DFT results

Compound	System	Theory	Highest single-atom vibrational wavenumber with all other atoms frozen [cm⁻¹]
4H-silicon carbide	Si-Ti pair (Si_C–Ti_Si), 4H polytype, charge 0, C3v symmetry, atom: the defect's Si, with 3 Si and 1 Ti as neighbours	HSE06 at r2SCAN's lattice	475